Calculations on IrRh3 (Pm-3m) with optB88-vdW (remark: doubtful: it includes the strain energy of another functional's geometry) yield an E_form of 0.01 eV/atom.

With MS1, we obtain for Se_B in α-MoB₂ (P6/mmm, No. 191) (2.78% Se) a D(E) averaged from about 0.4 eV below to about 0.4 eV above EF of 0.411 states/eV per atom.

Calculations on In substituting for Sn in PdNi2Sn (P4/mmm) (25% In) with r2SCAN+rVV10 yield a D(E) averaged from about 0.4 eV below to about 0.4 eV above EF of 0.847 states/eV per atom.

With r2SCAN, we obtain for Ge_Si in tetragonal U₃Si (25% Ge) a unit-cell edge length a of 5.970 Å, a lattice constant c of 8.557 Å, an average distance from the dopant site to its 12 nearest neighbors of 3.021 Å and a per-atom volume change ΔV/V0 of 0.748 %.

With PBEsol, we obtain for the (110) surface of Ag2CuAl (P4mm) (4.3 Å film) a D(E) averaged from about 0.2 eV below to about 0.2 eV above EF of 0.510 states/eV per atom.

With PET-OMAD-S (machine-learned potential), we obtain for a neutral Mo vacancy (site 1 of 4) in TiMo7 (P2/m) (32-atom cell, Mo-rich) an E_form of 3.33 eV.

With TM, we obtain for Ge_Bi (site 2 of 2) in triclinic BaBiO₃ (P1̄, No. 2) (1 in 6) a D(E) averaged from about 0.4 eV below to about 0.4 eV above EF of 0.099 states/eV per atom.

With HSE06, we obtain for the (112̄0) facet of trigonal BaVAsO₆ (P312, No. 149) (5.0 Å film) an average distance from each atom to its closest neighbor of 1.770 Å, a slab thickness between the outermost nuclei of 4.803 Å and a minimum interatomic distance of 1.592 Å.

With r2SCAN+SOC, we obtain for neutral Nb_Pt (next to 2 Nb and 10 Pt) in monoclinic NbPt₇ (C2/m, No. 12) (32-atom cell) a D(E) averaged from about 0.4 eV below to about 0.4 eV above EF of 0.712 states/eV per atom.

Calculations on neutral v_Ti in tetragonal Y₂TiNbSi₂ (P4̄m2, No. 115) (24-atom cell) with r2SCAN yield a D(E) averaged from about 0.4 eV below to about 0.4 eV above EF of 0.716 states/eV per atom and a maximum site-projected spin moment of 0.962 μB.

With HSE06, we obtain for neutral v_F in rhombohedral CdRhF₆ (R3̄, No. 148) (32-atom cell, from the pure elements) (remark: doubtful: it includes the strain energy of another functional's geometry) an E_form of 2.85 eV.

With HSE06, we obtain for the (112̄0) facet of hexagonal Na₆AsBi (P6̄m2, No. 187) (5.2 Å film) a calculated band gap of 0.70 eV.